| Crystal | Symmetry | Functional | Remark | Energy relative to the composition-weighted average of BaPtZnIn and BaPtAlIn in their R3m forms [meV per atom] |
|---|---|---|---|---|
| Ba3Pt3AlZn2In3 | Cm | r²SCAN | doubtful | -6.195 |